## amorphous InGaZnO4, 11 O atoms (those within 4 Å of the defect) at interstitial H (charge -1; as H on metal; nearest metals Ga at 1.6 Å, Zn at 2.9 Å, Ga at 3.2 Å, In at 3.2 Å and Ga at 3.3 Å)
DFT (r2SCAN) results
remark: not checked against measurements; a learned potential made the glass; usually not the lowest form at this charge; without the cell's charged background, about 0.2 eV higher per unit of positive charge
mean initial-state O 1s binding-energy shift (relative to the same atoms without the defect): -0.11 eV